[DFT-PBEsol] 4H-silicon carbide, Al_C, 4H, hexagonal C site, q=+4, 1 unpaired e⁻, Al displaced into a vacancy–interstitial pair-like geometry (remark: rough, as its electronic state depends on the k-points; sensitive to a small gap between the defect's levels): spring constant for stretching between aluminum and each of the 3 closest carbon atoms adjacent to it or to its initial position = 7.4 eV/Å², radial force constant for the shortest Al–Si contact (counting Si atoms neighbouring Al or its unrelaxed site) = 9.5 eV/Å², k_stretch(Al–Si) for the 2nd–3rd nearest Si neighbouring Al or its starting site = 8.7 eV/Å², Al–Si stretching force constant for the 4th nearest Si among the neighbors of Al and of its initial site = 0.4 eV/Å²